Calculated properties

Formula, Case, Theory, Remark, Result
single sulfur atom on a pristine suspended single-layer 1H-WSe2 membrane, at the penetration transition state, HSE06-D3(BJ) on r2SCAN+rVV10 geometries, bonds of the sheet break open; the guest pulls one of the sheet's atoms from its place, "theoretical electronic bandgap at the Gamma point (periodic sheet, 81 atoms) 1.30 eV"
free-standing pristine monolayer 1H-MoTe2, in a periodic sheet of 63 atoms, r2SCAN+rVV10, -, theoretical gap between the filled and empty levels at Γ 1.16 eV
single neon atom on a pristine suspended single-layer 1H-MoTe2 membrane, at its minimum within the opening, r2SCAN+rVV10, -, "theoretical electronic bandgap at the Gamma point (periodic sheet, 63 atoms) 0.78 eV"
one N2 molecule on free-standing monolayer h-BN with a 13-atom hole (the three rings about one B) whose 9 rim atoms each carry one H, in its physisorption well, r2SCAN+rVV10, -, "theoretical electronic bandgap at the Gamma point (periodic sheet, 92 atoms) 3.45 eV"